crystal & symmetry & system & method & result & expt. \\
\hline
Nd2AlGe6 & C2/m & - & r²SCAN & density 6.54 g/cm³; energy above competing phases 21 meV/atom; states at Fermi level 0.24 per eV per atom & - \\
C4 Nb5 & C2/m & - & r²SCAN & density 7.66 g/cm³; cohesive energy 7.63 eV/atom; states at Fermi level 0.30 per eV per atom & - \\
Al1 Cu1 Ni1 & P-3m1 & - & r²SCAN & density 7.04 g/cm³; energy above competing phases 71 meV/atom; cohesive energy 4.43 eV/atom; states at Fermi level 0.39 per eV per atom & - \\
Ag1 Te2 Y1 & R-3m & - & r2SCAN+rVV10 & density 6.50 g/cm³; energy above competing phases 61 meV/atom; cohesive energy 4.14 eV/atom & Ag1 Te2 Y1 (trigonal, CuScS2 type, P3m1): density = 6.6 g/cm³ (X-ray) \\
Mn1 Pt15 Se16 & Fmm2 & - & r²SCAN & density 10.14 g/cm³; cohesive energy 4.43 eV/atom & - \\
Sc5 Si1 Te5 & Cm & - & r²SCAN & density 5.06 g/cm³; energy above competing phases 40 meV/atom; cohesive energy 4.58 eV/atom; states at Fermi level 0.26 per eV per atom & - \\
Cd2 Se3 Te1 Zn2 & C2 & - & r2SCAN+rVV10 & density 5.61 g/cm³; energy above competing phases 25 meV/atom; cohesive energy 2.77 eV/atom & - \\
Mg1 O5 Se2 & Pbcn & - & r²SCAN & density 4.06 g/cm³; cohesive energy 4.04 eV/atom & - \\
Ca3Ga2N4 & C2/c & - & r2SCAN+rVV10 & density 4.31 g/cm³; energy above competing phases -46 meV/atom; cohesive energy 4.54 eV/atom & density = 4.211 g/cm³ (α, monoclinic, X-ray density) \\
CuV6O15 & P1 & - & r²SCAN & density 3.86 g/cm³; energy above competing phases 7 meV/atom; cohesive energy 5.76 eV/atom; states at Fermi level 0.09 per eV per atom & - \\
CdGeO3 ilmenite & - & - & r2SCAN+rVV10 & density 6.90 g/cm³; energy above competing phases 1 meV/atom; cohesive energy 4.49 eV/atom & CdGeO3 (diopside type, C2/c): density = 5.7 g/cm³ (direct density measurement) \\
Nb4GaC3 & P63/mmc & no spin & r²SCAN & density 7.69 g/cm³; cohesive energy 7.09 eV/atom; states at Fermi level 0.279 per eV per atom & - \\
La3InC & Pm-3m & - & r²SCAN & density 6.23 g/cm³; cohesive energy 4.82 eV/atom; states at Fermi level 0.55 per eV per atom & - \\
Hf7 Ni1 O16 & P1 & no spin & r2SCAN0 & density 9.73 g/cm³ & - \\
B1 Zr36 & P-3m1 & no spin & r²SCAN & density 6.38 g/cm³; cohesive energy 5.71 eV/atom; states at Fermi level 0.742 per eV per atom & - \\
HoBiTe3 & R3m & - & HSE06+D3 & density 7.91 g/cm³; energy above competing phases 21 meV/atom & - \\
Co1 Mg1 Ni1 & Amm2 & - & r²SCAN & density 6.03 g/cm³; energy above competing phases 27 meV/atom; cohesive energy 3.77 eV/atom; states at Fermi level 0.62 per eV per atom & - \\
Al2 O5 Zr1 & Cmcm & - & r²SCAN & density 4.19 g/cm³; energy above competing phases 108 meV/atom; cohesive energy 6.75 eV/atom & - \\
H2 I1 Li1 Se1 & P21 & - & r2SCAN+D4 & density 3.00 g/cm³; energy above competing phases 7 meV/atom & - \\
Br4 Cs2 Mg1 & I4/mmm & - & r2SCAN+rVV10 & density 4.03 g/cm³; energy above competing phases 14 meV/atom; cohesive energy 3.27 eV/atom & - \\
N36 V1 W18 Zn17 & P-3m1 & - & r²SCAN & density 11.67 g/cm³; energy above competing phases 43 meV/atom; cohesive energy 5.23 eV/atom & - \\
SrMgSi2 & Pnma & - & r²SCAN & density 3.07 g/cm³; energy above competing phases -10 meV/atom; cohesive energy 3.62 eV/atom; states at Fermi level 0.13 per eV per atom & - \\
Nd4 O7 Pd1 & P-1 & - & r²SCAN & density 7.33 g/cm³; energy above competing phases 4 meV/atom & - \\
C1 Nb2 Si1 & P63/mmc & - & r²SCAN & density 6.74 g/cm³; energy above competing phases 65 meV/atom; cohesive energy 6.88 eV/atom; states at Fermi level 0.30 per eV per atom & - \\